Relaxed structures from a DFT study of the aqueous cleavage of the Si-O bond of Si(OH)3-OH by F⁻; no further explicit waters

They can include metastable forms and fragments. Learned potentials proposed many of the starting structures.

The reactants' complex (1 F, 4 H, 4 O and 1 Si atoms, charge -1, singlet), relaxed in B3LYP-D4 in a continuum of water:
10
pbc="F F F"
O 1.221 -0.406 -1.065
Si 0.201 0.276 0.038
O -1.345 -0.086 -0.162
O 0.267 1.924 -0.027
O 0.878 -0.288 1.432
F -2.132 -2.321 -0.328
H 1.022 -0.265 -2.002
H -1.694 -1.124 -0.235
H 1.136 2.338 0.084
H 0.446 -0.048 2.265

The products' complex (1 F, 4 H, 4 O and 1 Si atoms, charge -1, singlet), relaxed in B3LYP-D4 in a continuum of water:
10
pbc="F F F"
O 0.7 0.847 -0.625
Si -0.432 0.727 0.448
O -1.192 -0.74 0.571
O 0.069 1.079 1.981
O 1.426 -1.254 -2.043
F -1.653 1.785 0.158
H 1.154 -0.464 -1.48
H -1.427 -1.183 -0.258
H -0.584 1.02 2.694
H 1.938 -1.817 -1.446
